Simulation summary

When Mo_Si substitutional defect at a 90° Shockley partial with C core in silicon carbide (F4̄3m) (Burgers vector 1/6⟨112⟩, line along ⟨110⟩, glide plane (111), core structure: glide set, with the double-period reconstruction, one defect per 12.3 Å of line) is calculated with r2SCAN meta-GGA (remark: not checked against measurements), the charge transition level ε(0/-1) at the dislocation core, relative to the bulk VBM is 1.60 eV, the Fermi level above the bulk VBM at which the defect in the bulk changes between charge states +2 and +1 is 0.38 eV and the Fermi level above the bulk VBM at which the defect in the bulk changes between charge states +1 and 0 is 0.94 eV.
When V_Ga at the Ga core of the 30° Shockley partial dislocation in gallium antimonide (F4̄3m) (Burgers vector 1/6⟨112⟩, line along ⟨110⟩, glide plane (111), core structure: glide set, with its core atoms paired along the line, one defect per 17.3 Å of line) is calculated with HSE06 on r²SCAN geometries (remark: not checked against measurements; includes the potential of a charged line, which depends on the cell; an electronic state is unsure), the charge transition level ε(0/-1) at the dislocation core, relative to the bulk VBM is 0.26 eV.
We ran r2SCAN meta-GGA on O substituting for As at the As core of a 90° Shockley partial in aluminum arsenide (F4̄3m) (Burgers vector 1/6⟨112⟩, line along ⟨110⟩, glide plane (111), core structure: glide set, with the double-period reconstruction, one defect per 16.1 Å of line) (remark: not checked against measurements) and found that its Fermi level above the bulk VBM at which the defect in the bulk changes between charge states +1 and 0 is 1.14 eV and its Fermi level above the bulk VBM at which the defect in the bulk changes between charge states 0 and -1 is 1.29 eV.
We ran r2SCAN meta-GGA on Si_Ga substitutional defect at a 90° Shockley partial with P core in gallium phosphide (F4̄3m) (Burgers vector 1/6⟨112⟩, line along ⟨110⟩, glide plane (111), core structure: glide set, with the double-period reconstruction, one defect per 15.4 Å of line) (remark: not checked against measurements; includes the potential of a charged line, which depends on the cell) and found that its charge transition level ε(+1/-1) at the dislocation core, relative to the bulk VBM is 0.75 eV and its charge transition level ε(-1/-2) at the dislocation core, relative to the bulk VBM is 0.90 eV.
We ran r2SCAN meta-GGA on a vacant Ga site at the perfect screw dislocation of basal type in gallium nitride (P6₃mc) (Burgers vector 1/3⟨11-20⟩, line along ⟨11-20⟩, core structure: shuffle set, in the middle of a six-membered ring, one defect per 12.7 Å of line) (remark: not checked against measurements) and found that its Fermi level above the bulk VBM at which the defect in the bulk changes between charge states 0 and -1 is 0.98 eV, its Fermi level above the bulk VBM at which the defect in the bulk changes between charge states -1 and -2 is 1.36 eV and its Fermi level above the bulk VBM at which the defect in the bulk changes between charge states -2 and -3 is 1.74 eV.
When interstitial Na at the Zn core of the 30° Shockley partial in ZnTe (F-43m) (Burgers vector 1/6⟨112⟩, line along ⟨110⟩, glide plane (111), core structure: glide set, unreconstructed, one defect per 17.3 Å of line) is calculated with r2SCAN meta-GGA (remark: not checked against measurements; includes the potential of a charged line, which depends on the cell), the charge transition level ε(+1/-1) at the dislocation core, relative to the bulk VBM is 0.67 eV.
We ran r2SCAN meta-GGA on Cu_i at the In core of the full 60° dislocation in indium phosphide (F4̄3m) (Burgers vector 1/2⟨110⟩, line along ⟨110⟩, glide plane (111), core structure: glide set, with a 5/7 ring and a single period, one defect per 16.7 Å of line) (remark: not checked against measurements; includes the potential of a charged line, which depends on the cell) and found that its charge transition level ε(+1/-1) at the dislocation core, relative to the bulk VBM is 0.66 eV.